1. β-Ga2O3 in C2/m, In on Ga's site next to S on O's site, charge +1, spin 1/2, on the O site with 3 Ga at a mean 1.91 Å and the Ga site with 6 O at a mean 2.00 Å, about C1 symmetry, nucleus: Ga with 3 O at 1.81 to 1.83 Å and 1 S at 2.23 Å, 2.23 Å from the atom with the most spin: PBEsol on HSE06 geometries (remark: this charge is never the stable one; the isotropic part lacks core polarization) Fermi contact term for ⁶⁹Ga -31.4 MHz, b(⁶⁹Ga) (axial hf term, A∥ = a + 2b) -1.04 MHz
2. wurtzite GaN in P63mc, Re on Ga's site, charge +2, spin 1, about C3v symmetry, nucleus: Ga with 4 N at 1.92 to 2.02 Å, 3.25 Å from the atom with the most spin, mean of 6 alike: DFT-HSE06 (remark: the isotropic part lacks core polarization) Fermi contact term for ⁶⁹Ga 36.7 MHz, b(⁶⁹Ga) (axial hf term, A∥ = a + 2b) 3.30 MHz
3. zinc-blende GaAs in F-43m, sulfur–gallium complex (S_As–Ga_As), charge 0, spin 1/2, about C1 symmetry, nucleus: Ga with 1 Ga at 2.43 Å and 3 As at 2.46 to 2.51 Å, 2.43 Å from the atom with the most spin: DFT-HSE06 (remark: sensitive to the k-mesh; the isotropic part lacks core polarization) Fermi contact term for ⁶⁹Ga 183 MHz, b(⁶⁹Ga) (axial hf term, A∥ = a + 2b) 20.6 MHz